Calculated properties

At the PBE level, the (110) surface plane of beta-silicon carbide (H-capped slab of thickness 10.8 Å) shows an excess energy per unit surface area vs. the bulk and free H2 molecules of -0.113 J/m^2.
According to MACE-MPA-0 (machine-learned potential), the (100) surface plane of orthorhombic Si3GeSn2 (Imm2) (H-capped slab of thickness 8.3 Å) has an excess energy per unit surface area vs. the bulk and free H2 molecules of 0.193 J/m^2.
At the SevenNet-0 (machine-learned potential) level, the (010) surface plane of orthorhombic SnSi2Ge3 (Imm2) (H-capped slab of thickness 6.1 Å) shows an excess energy per unit surface area vs. the bulk and free H2 molecules of 0.062 J/m^2.
At the PET-OMat-S (machine-learned potential) level, the (110) surface plane of BC8 silicon (H-capped slab of thickness 9.3 Å) shows an excess energy per unit surface area vs. the bulk and free H2 molecules of 0.040 J/m^2.